First-principles data

| Compound | System | Method | Remark | Result |
|---|---|---|---|---|
| low-density a-InGaZnO4 model with ρ = 5.53 g·cm⁻³ | O atom (bonded to 3 In and 1 Zn; 3.05 Å from the defect) at interstitial H (charge +1; as a hydroxyl; nearest metals In at 2.6 Å, In at 2.7 Å, Zn at 2.8 Å, Zn at 3.0 Å and In at 3.1 Å) | HSE06 on r2SCAN geometries | such values missed their lab check; a learned potential made the glass | C_Q(¹⁷O) -2.22 MHz |
| amorphous In-Ga-Zn oxide (In:Ga:Zn = 4:2:3) | O atom (bonded to 2 In and 1 Ga; 2.69 Å from the defect) at an O vacancy holding two H (charge 0; as two H on metals; the missing O was bonded to 3 In; nearest metals In at 1.9 Å, In at 2.2 Å, In at 2.3 Å, Zn at 2.9 Å and Zn at 3.2 Å) | HSE06 on r2SCAN geometries | such values missed their lab check; a learned potential made the glass | C_Q(¹⁷O) 5.33 MHz |
| amorphous Ga2O3 | O atom (neighbours Ga at 1.82 Å (which has 4 O), Ga at 1.92 Å (5 O), Ga at 1.98 Å (4 O); 2.71 Å from the defect) at an O vacancy holding one H (charge +1; as H on metal; the missing O was bonded to 3 Ga; nearest metals Ga at 1.8 Å, Ga at 2.0 Å, Ga at 2.9 Å, Ga at 3.0 Å and Ga at 3.4 Å) | DFT (r2SCAN) | such values missed their lab check; a learned potential made the glass | C_Q(¹⁷O) 5.69 MHz; EFG asymmetry parameter η 0.77 |